KSrI3 (space group No. 221), at 1.5 GPa
functional: GW (G0W0@PBE)
calculated smallest valence-to-conduction band gap at the same k-point: 5.162 eV

Cd3HgSe4 (space group P-43m)
functional: optB86b-vdW
remark: doubtful: the gap is so narrow that the bands may be crossed or inverted
calculated smallest valence-to-conduction band gap at the same k-point: 0.034 eV

ordered Ga0.25Al0.75As (space group No. 38)
functional: HSE06@PBE
calculated smallest valence-to-conduction band gap at the same k-point: 1.871 eV
lab value: Ga0.25Al0.75As (alloy, F-43m): smallest direct gap 2.42 eV (300 K, Schottky barrier photoresponse)

InGa4P3As2 (space group No. 160), +2% biaxial strain in the (10-10) plane
functional: GGA-PBEsol
calculated smallest valence-to-conduction band gap at the same k-point: 0.381 eV

AlIn2GaO6 (space group No. 146)
functional: vdW-DF
calculated smallest valence-to-conduction band gap at the same k-point: 1.789 eV

HfZrSi2O8 (space group No. 6), on the lattice of HfZrTi2O8
functional: r2SCAN meta-GGA
calculated smallest valence-to-conduction band gap at the same k-point: 4.524 eV

antimony(III) selenide (space group No. 12)
functional: r2SCANh
remark: doubtful: the step to a band edge, which was taken from another method's bands, may not hold here
calculated smallest valence-to-conduction band gap at the same k-point: 0.666 eV
lab value: Sb2Se3 (orthorhombic, Pnma): smallest direct gap 1.17 eV (298 K)

ordered GaP0.8As0.2 (space group No. 160), +1.6% uniaxial strain along [1-100]
functional: PBE0
calculated smallest valence-to-conduction band gap at the same k-point: 2.697 eV
lab value: GaP0.8As0.2 (alloy, F-43m): smallest direct gap 2.44 eV (polycrystal, 1e+17 carriers per cm³, 300 K, electroreflectance)

BaMg2F6 (space group No. 164)
functional: HSE06@PBE
calculated smallest valence-to-conduction band gap at the same k-point: 8.107 eV

ilmenite-type manganese(II) titanate
functional: GGA-PBEsol
calculated smallest valence-to-conduction band gap at the same k-point: 1.255 eV

1T-tin(IV) selenide (space group No. 164)
functional: DFT-LDA
calculated smallest valence-to-conduction band gap at the same k-point: 0.636 eV
lab value: smallest direct gap 1.97 eV (CdI2 type, single crystal, 77 K, allowed direct transitions, optical absorption edge)

Ga2CS (space group R3m)
functional: WC
calculated smallest valence-to-conduction band gap at the same k-point: 1.063 eV

CuPt-ordered Ga0.5Al0.5As, +1.5% uniaxial strain along [1-100]
functional: GGA-PBE
calculated smallest valence-to-conduction band gap at the same k-point: 0.561 eV

Al4GeSiS10 (space group Pmn21), +1.6% biaxial strain in the (001) plane
functional: DFT-LDA
calculated smallest valence-to-conduction band gap at the same k-point: 1.718 eV

ZrSiC2 (space group P3m1), -1% biaxial strain in the (0001) plane
functional: HSE06 hybrid DFT
calculated smallest valence-to-conduction band gap at the same k-point: 1.254 eV

ordered InSe0.5S0.5 (space group No. 31)
functional: GW (G0W0@PBEsol)
calculated smallest valence-to-conduction band gap at the same k-point: 1.877 eV